DFT results

| compound | space group | system | theory | remark | result |
|---|---|---|---|---|---|
| α-quartz silicon dioxide | P3221, No. 154 | fluorine-phosphorus pair (F(O)–P(Si)), energetically preferred configuration in each charge state | HSE06 hybrid DFT | not checked against measurements | slope of the formation energy with tensile biaxial strain in the (001) plane (charge -2, Fermi level at the valence band top) -60 meV/%; slope of the formation energy with tensile strain under uniaxial stress along [100] (charge -2, Fermi level at the valence band top, minimum over orientations) -70 meV/%; slope of the formation energy with tensile strain under uniaxial stress along [100] (charge -2, Fermi level at the valence band top, maximum over orientations) -4 meV/% |
| unimolecular decomposition of GeH3(NCO)(g) to GeH2(NCO)(g) and H(g) | - | - | CCSD(T)//ωB97X-D3(BJ) | not checked against measurements | bond dissociation energy at 0 K 3.58 eV |
| AlEt2Cl adsorbed on hydroxylated α-Al2O3(0001), with 15.3 bridging OH per nm² | - | coverage 0.73 per nm², intact | RPBE-D3//r2SCAN+rVV10 | not checked against measurements; counts from the monomer, though the vapour can be largely dimers | adsorption energy (negative if bound) -1.85 eV |
| the reaction cyclo[CH(CH3)CH2CH2CH2CH2]* → cyclo[C(CH3)CH2CH2CH2CH2]* + H* on Ir(211) | - | - | RPBE//rev-vdW-DF2 | the reactant is unbound in this method, so this means little | activation barrier from the adsorbed reactant 0.77 eV |
| Ge–Ge bond cleavage in the SiGe cluster model Ge(GeH3)(SiH3)(OH)-GeH3 by HF2⁻ in aqueous solution | - | 3 extra explicit H2O, [etchant] = 1 M, direct route, no adduct | ωB97M-V/SMD//B3LYP-D4 | this method missed its lab check | Gibbs energy of the reactant complex relative to the separated reactants (25 °C) 21.9 kJ/mol; Gibbs energy of the first intermediate relative to the separated reactants (with the bond broken and a new group on the center, 25 °C) 114.6 kJ/mol; Gibbs energy of the second transition state relative to the separated reactants (Ge-F forms and 3 H transfers, 25 °C) 137.1 kJ/mol; Gibbs energy of the second intermediate relative to the separated reactants (with the bond broken and a new group on the center, 25 °C) 125.5 kJ/mol; Gibbs energy of the third transition state relative to the separated reactants (2 H transfers, 25 °C) 137.2 kJ/mol; Gibbs energy of the product complex relative to the separated reactants (25 °C) 15.0 kJ/mol |
| coherent epitaxial Ag film on Pt(110) | - | 3 atomic layers thick | r2SCAN+rVV10 | the program warned about an electronic state; the slab's magnetism may be an artefact | work function 4.18 eV; shortest distance from the first layer to substrate Pt 2.82 Å; Bader charge per atom of the first layer 0.16 e; magnitude of the top layer's Hirshfeld spin moment per atom 0.00 μB; top layer's d-band centre relative to the Fermi level -4.33 eV |
| InP (indium(III) phosphide) | F-43m, No. 216 | under (111)[1-10] shear, all other stress components relaxed | RPBE | not checked against measurements | engineering shear strain at the peak stress 33.4 % |
| gas-phase dissociation TiCp(NH2)2⁻ → Ti(NH2)2 + Cp⁻ | - | - | ωB97M-V//ωB97X-D3(BJ) | not checked against measurements | dissociation energy at 0 K 2.44 eV |
| the gas-phase dissociative ionization e⁻ + Ti(OEt) → Ti + OEt⁺ (rearranged) + 2 e⁻ | - | - | ωB97M-V//ωB97X-D3(BJ) | not checked against measurements; a ground state's spin is unsure | thermochemical threshold energy at 0 K 10.05 eV |
| reaction of NH2OH, via its O atom, with the ZrO2 cluster model Zr(OH)3-OZr(OH)3 that breaks the Zr–O bond in aqueous solution | - | 3 extra explicit H2O, [etchant] = 1 M, direct route, no adduct | ωB97M-V/SMD//B3LYP-D4 | this method missed its lab check; includes the metal's uptake of water; the metal may hold too few waters; forms with a further bridge, which can be much lower, were left out | electronic energy of the reactant complex relative to the separated reactants -154.2 kJ/mol; electronic energy of the transition state relative to the separated reactants (Zr-O forms and Zr-O breaks) -99.3 kJ/mol; electronic energy of the product complex relative to the separated reactants -117.9 kJ/mol |
| a-In–Ga–Zn–O with cation ratio In:Ga:Zn = 1:1:2 | - | O atom (bonded to 2 In, 1 Ga and 1 Zn; 3.20 Å from the defect) at an O vacancy (charge +2; the missing O was bonded to 2 In and 2 Zn; nearest metals Zn at 2.1 Å, In at 2.1 Å, In at 2.5 Å, Zn at 2.7 Å and Zn at 3.3 Å) | r2SCAN meta-GGA | such values missed their lab check; a learned potential made the glass | quadrupole coupling C_Q of ¹⁷O 3.97 MHz; field-gradient asymmetry η 0.28 |
| strained Si0.5Ge0.5(001)-(2×1):H, lattice-matched in plane to Si (strain −2.0%) | - | reaction Ge2H6(g) + H* → GeH3* + GeH4(g) (exchange with a surface group; the molecule's Ge atom gives one of its own H atoms to the leaving group, and takes the surface's) at a surface Si atom, surface cell area 2.36 nm² | transition-state theory on r2SCAN+rVV10 | not checked against measurements; a lower path may exist; one random arrangement of the alloy | log10 of the rate of crossing the barrier in s⁻¹ (from the gas at 1 Torr, per free site, 400 °C) -8.3; log10 of the rate of crossing the barrier in s⁻¹ (from the gas at 1 Torr, per free site, 600 °C) -5.7; log10 of the rate of crossing the barrier in s⁻¹ (from the gas at 1 Torr, per free site, 800 °C) -4.0; log10 of the rate of crossing the barrier in s⁻¹ (from the gas at 1 Torr, per free site, 1000 °C) -2.9; log10 of the rate constant of crossing the barrier in s⁻¹ (from the adsorbed state, 400 °C) 0.4; log10 of the rate constant of crossing the barrier in s⁻¹ (from the adsorbed state, 600 °C) 3.4 |
| heavily Bi-doped 4H-SiC (P6_3mc) with 2.08% substitution on the Si sublattice (1.0×10²¹ cm⁻³) | - | uncharged dopants in a regular array, each on a quasi-cubic site next to 4 carbon atoms, r2SCAN lattice as before doping, 3m symmetry at the dopant, SOC ignored | LAK on r2SCAN geometries | not checked against measurements; another form is close in energy, and other methods may prefer it | magnetic moment per dopant 0.76 μB; magnetic moment on Bi 0.13 μB; magnetic moment on Bi's neighbors 0.28 μB |
| hydroxylated MgO(111), with 13.1 bridging OH per nm² | - | band of the O-H stretch of weakly hydrogen-bonded OH bonded to Hf and three Mg (2 modes per cell) at the reacting site after the step O-H* + HfCl4 → O-HfCl3* + HCl, 0.9 nm² supercell | r2SCAN+rVV10 | not checked against measurements; the product may have lower forms | infrared intensity (per cell, field normal to the surface) 3.6 km/mol |
| MoP (molybdenum monophosphide) | P-6m2, No. 187 | free-standing 0.8 nm thick (0001) film, ordered array of 5.5 oxygen adatoms per nm² on the upper face of 5 atomic layers ending in molybdenum on both sides | r2SCAN meta-GGA | not checked against measurements; for the clean film: magnetic here, unlike the bulk, perhaps spuriously | adsorption energy per O atom (against ½ O2, negative if bound, without zero-point energy) -4.34 eV |
| zincblende AlN with 2.08% of the cations replaced by Zn and 2.08% of the anions by O | - | zero stress, one Al47ZnN47O special quasirandom structure (SQS) | r2SCAN meta-GGA | not checked against measurements | lattice constant a 4.374 Å |
| pristine RuAl (110) facet | - | C atom (bonded to H and 2 C, and to Ru of the surface; one of 2 alike) of intact adsorbed CoCp2, adsorbed at a surface density of 1.00 × 10¹⁴ per cm² | RPBE ΔSCF on r2SCAN+rVV10 geometries | its lab check passed, but had no case like this; partly dissociated, with a bond stretched by over 18%; at best metastable, as a reacted form is lower | core-level C 1s binding energy (from the Fermi level, calibrated to one measured line) 283.96 eV |
| the reaction NHNH* → NHN* + H* on N/Ti-terminated TiN(100) | - | - | harmonic transition-state theory on optB88-vdW//rev-vdW-DF2 | the same calculation in rev-vdW-DF2 missed its lab check on barriers | log10 of the forward rate constant in s⁻¹ (200 °C) -2.5; log10 of the forward rate constant in s⁻¹ (300 °C) 0.2; log10 of the forward rate constant in s⁻¹ (400 °C) 2.1; log10 of the backward rate constant in s⁻¹ (300 °C, per site at unit coverages) 6.1; log10 of the reaction probability per collision from the gas (300 °C) 0.0 |
| gas-phase insertion WH2Cp2 + SiH2 → WH(SiH3)Cp2 | - | - | ωB97X-D3(BJ) | - | W-H distance (broken bond, in the product) 3.44 Å; W-H Mayer bond order (broken bond, in the product) 0.00; W-Si distance (new bond in the product) 2.52 Å; W-Si Mayer bond order (new bond in the product) 0.95; Si-H distance (new bond in the product) 1.50 Å; Si-H Mayer bond order (new bond in the product) 0.93 |
| gaseous TaF2(NH2) | - | name: amidodifluorotantalum | ωB97M-V without VV10//ωB97X-D3(BJ) | - | dipole moment 2.75 D |
| dissociation of adsorbed CNH2 into CNH* and H* on Si-terminated t-WSi2(112) (tetragonal) | - | - | optB88-vdW//rev-vdW-DF2 | not checked against measurements; the surface itself rearranges | reaction energy (each species adsorbed separately) -0.26 eV |
| non-crystalline Ga2O3 | - | O atom (bonded to 3 Ga; 3.62 Å from the defect) (the higher in shift of 2 such) at interstitial H (charge -1; as a hydroxyl; nearest metals Ga at 2.4 Å, Ga at 2.7 Å, Ga at 2.8 Å, Ga at 2.9 Å and Ga at 3.1 Å) | r2SCAN meta-GGA | not checked against measurements; a learned potential made the glass; metals trap two of the electrons, and in HSE06 such forms are almost never as stable as charge +1; without the cell's charged background, about 0.2 eV higher per unit of positive charge; with the core hole its sign may differ | initial-state O 1s binding-energy shift (relative to its element's mean in the defect-free film) 0.16 eV; initial-state O 1s binding-energy shift (relative to the same atom without the defect) -0.05 eV |
| adsorbate-free Ru(0001) | - | Cl atom (in Cl3OW; bonded to W, and to Ru of the surface) of reacted WOCl4 (split into Cl3OW (on Ru) and Cl (on Ru)), adsorbed at a surface density of 0.99 × 10¹⁴ per cm² | r2SCAN+rVV10 | other products may be lower | bond length Cl-W 2.36 Å; bond length Cl-Ru (to the surface) 2.42 Å; height above the adsorbate-free surface's top heavy atom 2.5 Å |
| NiAl (nickel monoaluminide) | Pm-3m, No. 221 | carbon interstitial | r2SCAN meta-GGA | not checked against measurements | formation energy relative to that of C's most stable site (extreme Ni-rich limit, where a native defect costs no energy) 0.28 eV; formation energy relative to that of C's most stable site (extreme Al-rich limit, where a native defect costs no energy) 0.37 eV; formation energy relative to that of C's most stable site (chemical potentials midway between their two extremes) 0.00 eV |
| gallium- and tantalum-doped TiO2 anatase (3 Ga and 3 Ta in place of titanium in 8 formula units) | - | SQS, no configurational averaging, zero-stress cell, space group: P1, axes: ideal anatase, a ≤ b, single domain, strain-clamped, 0 K | DFT-LDA | the same calculation in r2SCAN+rVV10 missed its lab check | permittivity between fields of ±1 MV/cm (along b) 38.2; polarization induced by 1 MV/cm (along b, in the stiffer sense) 3.21 μC/cm²; energy density stored at 1 MV/cm (along b, in the stiffer sense) 1.59 J/cm³; polarization induced by 1 MV/cm (along b, in the softer sense) 3.38 μC/cm²; energy density stored at 1 MV/cm (along b, in the softer sense) 1.69 J/cm³ |
| interstitial N at the (211) twin boundary in θ-CuAl2 | - | 1.36 solute atoms per nm² | LAK + Landauer transport | the same calculation in r2SCAN missed its lab check on pure metals' clean boundaries; may include another fault beside the boundary; may not be converged | specific resistance added to the clean boundary's 0.052 fΩ m²; specific resistance 1.00 fΩ m²; mean electron reflection probability 48.3 %; Landauer conductance per area 0.4827 ×10¹⁵ S/m² |
| hydroxylated m-ZrO2(-111) with 4.5 bridging OH/nm² | - | reaction O-H* + RuCp2 → O-Ru(C5H5)* + CpH (RuCp2 = bis(cyclopentadienyl)ruthenium), surface cell area 1.33 nm², p = 10 Pa | transition-state theory on ωB97M-V//r2SCAN+rVV10 | r2SCAN+rVV10 missed its lab check on sticking probabilities; an upper limit | log10 of the net rate per site in s⁻¹, ignoring competing reactions (150 °C) -17.5; log10 of the net rate per site in s⁻¹, ignoring competing reactions (250 °C) -14.2; log10 of the net rate per site in s⁻¹, ignoring competing reactions (350 °C) -12.0; log10 of the net rate per site in s⁻¹, ignoring competing reactions (450 °C) -10.4 |
| one extra H2O molecule (intact or dissociated into two OH groups) in amorphous In-Ga-Zn-O (In:Ga:Zn = 1:3:6) | - | at a site beside a void where it rests at charge 0 as two hydroxyls, with O bonded to Zn at 2.01 Å, Zn at 2.22 Å, In at 2.28 Å, and O bonded to Ga at 2.06 Å, In at 2.17 Å, In at 2.20 Å | r2SCAN meta-GGA | a learned potential made the glass; not checked against measurements, and a related check on crystals missed; one site in one model | energy as two hydroxyls less that as the whole molecule -0.53 eV |
| Al_Zn + H near the interface of amorphous Al2O3 on amorphous InGaZn4O7 | - | z = 0.1 Å into amorphous InGaZn4O7, with z = 0 at interface 1 | r2SCAN meta-GGA | one site in one model; the passivant doesn't stay bonded at the defect; its depth differs with its charge; not checked against measurements | passivation reaction energy (negative if exothermic) exchanging atoms with H2 molecules (Fermi level at mid-gap of amorphous InGaZn4O7) -1.19 eV |
| amorphous HfO2 with 6.7 OH/nm² | - | reaction Ru(dmbd)(CO)3 → Ru(dmbd)(CO)2* + CO (Ru(dmbd)(CO)3 = tricarbonyl(2,3-dimethylbutadiene)ruthenium), surface cell area 1.19 nm², p = 10 Pa | transition-state theory on ωB97M-V//r2SCAN+rVV10 | r2SCAN+rVV10 missed its lab check on sticking probabilities; one patch of a glass that a learned potential made; other bonds change too; the saddle may be that of another motion | Arrhenius activation energy of the reaction from the adsorbed state (250 °C) 2.05 eV; log10 of the rate constant of the reaction from the adsorbed state in s⁻¹ (250 °C) -6.6; log10 of the reverse rate constant in s⁻¹ (250 °C) 3.1; log10 of the reaction probability per collision (250 °C) -14.6 |
| amorphous WO3 with an OH density of 4.1 nm⁻², as a model of native W oxide | - | reaction O-H* + MoCl5 → O-MoCl4* + HCl at a full inhibitor layer of bis(dimethylamino)dimethylsilane (bound by SiMe2(NMe2)2 + 2 H* → SiC4H13N* + C2H7N; 2.0 per nm²), less one molecule per cell,, surface cell area 1.46 nm², p = 10 Pa | transition-state theory on rev-vdW-DF2//r2SCAN+rVV10 | not checked against measurements; a product has no bond to the surface, and might desorb; a structure isn't fully relaxed; a surface atom is drawn up, over an unknown barrier; from a constrained structure, not a true saddle; one patch of a glass that a learned potential made; with estimated vibrations | log10 of the net rate per site in s⁻¹, ignoring competing reactions (250 °C) 4.1; log10 of the net rate per site in s⁻¹, ignoring competing reactions (400 °C) 4.1; log10 of the net rate per site in s⁻¹, ignoring competing reactions (550 °C) 4.0 |
| the reaction Ta((CH3)3CN)(N(CH3)2)3(NH2)* → Ta((CH3)3CN)(N(CH3)2)2(NH2)* + N(CH3)2* on N-terminated ε-TaN(10-11) | - | - | rev-vdW-DF2 | this method missed its lab check | activation barrier from the adsorbed reactant 0.60 eV |